Formula	Case	Functional	Remark	Rise of the departing fragment (at 242.04 fs) [Å]	Rise of the departing fragment (at 308.03 fs) [Å]
fluorinated monoclinic HfO2(001) with 7.6 bridging F per nm², then modified by replacing O with 2 F at 5.7 per nm²	recoil ejection of HfF from the surface, 7.658 eV recoil of HfF as a whole along the outward surface normal, 2 Hf-O and 5 Hf-F bonds to the surface, Hf 1.61 Å below the highest atom, 1.06 nm² cell, 0 K, single trajectory, departing fragment = kicked atoms plus any ligands still attached, minus any atoms that broke away	r2SCAN molecular dynamics	may be off, as the trajectory didn't conserve energy well	3.52	4.01